Computed values

Crystal  System  Method  Remark  Result
a Si dangling bond (backed by one Ge, one O and one Si) near the interface of HfO2/SiO2 on Si0.5Ge0.5(001) strained to Si  0.7 Å into the Si0.5Ge0.5 from interface 1, the upper (001) face of Si0.5Ge0.5 against SiO2, total charge 0, reaction: among the atoms of Si• + H2S, a step that breaks Ge-Si, Hf-S and S-H and forms Si-H and Si-S  HISS + transition-state theory with a kT/h prefactor  one path at one site in one model; a more direct path may be much lower; not checked against measurements  log₁₀ of the forward reaction rate (s⁻¹) including zero-point energy at 125 °C -11.2; log₁₀ of the forward reaction rate (s⁻¹) including zero-point energy at 400 °C -1.1; log10 of the ZPE-corrected reverse rate constant in s⁻¹ at 125 °C -8.9; log10 of the ZPE-corrected reverse rate constant in s⁻¹ at 400 °C 0.2
a regular Al-O bond near the interface of Al2O3 on Si(001)  1.8 Å into the amorphous Al2O3 from interface 1, the upper (001) face of Si against Al2O3, total charge 0, reaction: Al-O + H2 → Al-H + H-O  r²SCAN + transition-state theory with a kT/h prefactor  one path at one site in one model; not checked against measurements  log₁₀ of the forward reaction rate (s⁻¹) including zero-point energy at 125 °C -5.8; log₁₀ of the forward reaction rate (s⁻¹) including zero-point energy at 400 °C 2.1; log10 of the ZPE-corrected reverse rate constant in s⁻¹ at 125 °C 8.2; log10 of the ZPE-corrected reverse rate constant in s⁻¹ at 400 °C 10.4
near-interface N dangling bond back-bonded to three Ga for SiO2 on polar GaN faces  0.9 Å into the GaN from interface 2, the N face, (000-1), of GaN against SiO2, total charge 0, reaction: N-H → bare N + H on a nearby anion  HSE06 + transition-state theory with a kT/h prefactor  one path at one site in one model; not checked against measurements  log₁₀ of the forward reaction rate (s⁻¹) including zero-point energy at 125 °C 0.3; log₁₀ of the forward reaction rate (s⁻¹) including zero-point energy at 400 °C 5.7
an O vacancy near the interface of Al2O3 on Al0.25Ga0.75N(0001)  1.1 Å into the amorphous Al2O3 from interface 1, the Ga face, (0001), of Al0.25Ga0.75N against Al2O3, total charge +2, reaction: H in the O vacancy + H on a nearby anion → the vacancy + H2  HISS + transition-state theory with a kT/h prefactor  one path at one site in one model; the reactants have a lower arrangement; not checked against measurements  log₁₀ of the forward reaction rate (s⁻¹) including zero-point energy at 125 °C 6.9; log₁₀ of the forward reaction rate (s⁻¹) including zero-point energy at 400 °C 9.6
threefold-coordinated Si atom with one dangling bond and three Si neighbours, near the interface between HfO2 and Si(001)  0.7 Å into the Si from interface 2, the lower (001) face of Si against HfO2, total charge 0, reaction: Si-H + HF → Si-F + H2  HISS + transition-state theory with a kT/h prefactor  one path at one site in one model; not checked against measurements  log₁₀ of the forward reaction rate (s⁻¹) including zero-point energy at 125 °C -7.0; log₁₀ of the forward reaction rate (s⁻¹) including zero-point energy at 400 °C 1.4; log10 of the ZPE-corrected reverse rate constant in s⁻¹ at 125 °C -18.3; log10 of the ZPE-corrected reverse rate constant in s⁻¹ at 400 °C -5.3